DFT-r2SCAN predicts that a Ga vacancy near the interface of Al2O3 on GaN(0001) (GaN (0001) Ga-face against Al2O3, interface 1, 0.8 Å into GaN, site bonded to 3 N + 1 O) (remark: one site in one model; includes a wider rearrangement of the stack; not converged with the cell's size; the same calculation in HSE06 missed its lab check) has a transition level above valence band of GaN (-2/-3) of 1.67 eV.
DFT-HSE06 gives an O vacancy near the SiO2/polar-GaN interfaces (amorphous SiO2 on GaN(000-1) (N face), interface no. 2, 5.9 Å from the interface into the SiO2, site with 2 Si nearest neighbours) (remark: one site in one model; a metastable level; includes a wider rearrangement of the stack; not converged with the cell's size; this method missed its lab check) a transition level above valence band of GaN (+2/+1) of 2.65 eV, a transition level below conduction band of GaN (+2/+1) of 0.56 eV, a transition level above valence band of amorphous SiO2 (+2/+1) of 3.68 eV, a transition level below conduction band of amorphous SiO2 (+2/+1) of 3.80 eV, a transition level above valence band of GaN (+1/0) of 1.81 eV and a transition level below conduction band of GaN (+1/0) of 1.40 eV.